Calculated properties

* theta-copper dialuminide, palladium replacing aluminum (PdAl): GGA-PBEsol (remark: not checked against measurements) change in formation energy at a hydrostatic volume change of -1.5% -33 meV, change in formation energy at a hydrostatic volume change of +1.5% 33 meV, change in formation energy at -2% biaxial strain in the (001) plane 41 meV, change in formation energy at +2% biaxial strain in the (001) plane -105 meV, change in formation energy at -1% strain under uniaxial stress along [100] 7 meV, change in formation energy at +1% strain under uniaxial stress along [100] -16 meV
* CuAu-type InGaAs₂, hydrogen-silicon pair (Hᵢ–Si_{In}), an ordered alloy, in its lowest form at each charge: HSE (remark: not checked against measurements) change in formation energy at a hydrostatic volume change of -1.5% (charge 0) -77 meV, change in formation energy at a hydrostatic volume change of +1.5% (charge 0) 70 meV, change in formation energy at -2% biaxial strain in the (001) plane (charge 0) -94 meV, change in formation energy at +2% biaxial strain in the (001) plane (charge 0) 91 meV, change in formation energy at -1% strain under uniaxial stress along [100] of the tetragonal cell in the most favourable orientation (charge 0) -28 meV, change in formation energy at +1% strain under uniaxial stress along [100] of the tetragonal cell in the most favourable orientation (charge 0) 16 meV
* monoclinic ZrO2 (space group P21/c), Si on Zr's site next to interstitial H, in its lowest form at each charge: HSE (remark: not checked against measurements) change in formation energy at a hydrostatic volume change of -1.5% (charge -1, Fermi level at the valence band top) 166 meV, change in formation energy at a hydrostatic volume change of +1.5% (charge -1, Fermi level at the valence band top) -143 meV, change in formation energy at -2% biaxial strain in the (001) plane (charge -1, Fermi level at the valence band top) 212 meV, change in formation energy at +2% biaxial strain in the (001) plane (charge -1, Fermi level at the valence band top) -249 meV, change in formation energy at -1% strain under uniaxial stress along [100] (charge -1, Fermi level at the valence band top) 94 meV, change in formation energy at +1% strain under uniaxial stress along [100] (charge -1, Fermi level at the valence band top) -97 meV
* InGaZnO4 (space group P2/m), Li on Zn's site next to Zn on Ga's site, with its cations ordered, in its lowest form at each charge: HSE (remark: the supercell may bias an open shell's anisotropy; not checked against measurements) change in formation energy at a hydrostatic volume change of -1.5% (charge -1, Fermi level at the valence band top) 17 meV, change in formation energy at a hydrostatic volume change of +1.5% (charge -1, Fermi level at the valence band top) -31 meV, change in formation energy at -2% biaxial strain in the (001) plane (charge -1, Fermi level at the valence band top) 84 meV, change in formation energy at +2% biaxial strain in the (001) plane (charge -1, Fermi level at the valence band top) -76 meV, change in formation energy at -1% strain under uniaxial stress along [100] (charge -1, Fermi level at the valence band top) 6 meV, change in formation energy at +1% strain under uniaxial stress along [100] (charge -1, Fermi level at the valence band top) -7 meV
* 4H-silicon carbide, oxygen-chlorine pair (Oᵢ–Cl_{C}), in its lowest form at each charge: HSE (remark: not checked against measurements) change in formation energy at a hydrostatic volume change of -1.5% (charge 0) 412 meV, change in formation energy at a hydrostatic volume change of +1.5% (charge 0) -410 meV, change in formation energy at +2% biaxial strain in the (001) plane (charge 0) -991 meV, change in formation energy at +1% strain under uniaxial stress along [100] in the most favourable orientation (charge 0) -230 meV
* B20 cobalt monosilicide, nickel replacing cobalt (NiCo): GGA-PBEsol (remark: a doubtful electronic state; not checked against measurements) change in formation energy at a hydrostatic volume change of -1.5% 14 meV, change in formation energy at a hydrostatic volume change of +1.5% -14 meV, change in formation energy at -2% biaxial strain in the (001) plane 23 meV, change in formation energy at +2% biaxial strain in the (001) plane -21 meV, change in formation energy at -1% strain under uniaxial stress along [100] 4 meV, change in formation energy at +1% strain under uniaxial stress along [100] -4 meV
* alpha-quartz silica, phosphorus replacing oxygen (PO), in its lowest form at each charge: HSE (remark: the supercell may bias an open shell's anisotropy; not checked against measurements) change in formation energy at a hydrostatic volume change of -1.5% (charge 0) 74 meV, change in formation energy at a hydrostatic volume change of +1.5% (charge 0) -68 meV, change in formation energy at -2% biaxial strain in the (001) plane (charge 0) 202 meV, change in formation energy at +2% biaxial strain in the (001) plane (charge 0) -168 meV, change in formation energy at -1% strain under uniaxial stress along [100] in the most favourable orientation (charge 0) 28 meV, change in formation energy at +1% strain under uniaxial stress along [100] in the most favourable orientation (charge 0) -77 meV
* beta-silicon nitride, phosphorus replacing nitrogen (PN), in its lowest form at each charge: HSE (remark: not checked against measurements) change in formation energy at a hydrostatic volume change of -1.5% (charge +2, Fermi level at the valence band top) 304 meV, change in formation energy at a hydrostatic volume change of +1.5% (charge +2, Fermi level at the valence band top) -302 meV, change in formation energy at -2% biaxial strain in the (001) plane (charge +2, Fermi level at the valence band top) 1153 meV, change in formation energy at +2% biaxial strain in the (001) plane (charge +2, Fermi level at the valence band top) -1220 meV, change in formation energy at -1% strain under uniaxial stress along [100] in the most favourable orientation (charge +2, Fermi level at the valence band top) 171 meV, change in formation energy at +1% strain under uniaxial stress along [100] in the most favourable orientation (charge +2, Fermi level at the valence band top) -173 meV